Simulation summary

According to HSE06, the Ag_Al defect in wurtzite aluminium nitride (P63mc, #186) (charge +1, spin 3/2, about C3v symmetry, nucleus: Al with 4 N at 1.87 to 1.90 Å, 3.13 Å from the atom with the most spin, mean of 3 alike) has a ²⁷Al quadrupolar coupling constant of 5.11 MHz, an asymmetry parameter η of 0.36, a N↑ − N↓ in the atom's Voronoi cell of 0.003 electrons, a site-projected net spin of s character (PAW sphere) of -0.002 electrons, a p-projected spin magnetization within the atom's PAW sphere of -0.002 electrons and a d-projected spin magnetization within the atom's PAW sphere of 0.003 electrons.
According to PBEsol on HSE06 geometries, the Cl_O-Hf_Al associate in alpha-aluminium oxide (charge +1, spin 1/2, about C1 symmetry, nucleus: Al with 6 O at 1.81 to 1.99 Å, 3.19 Å from the atom with the most spin) has a ²⁷Al quadrupolar coupling constant of -3.68 MHz and a N↑ − N↓ in the atom's Voronoi cell of 0.007 electrons.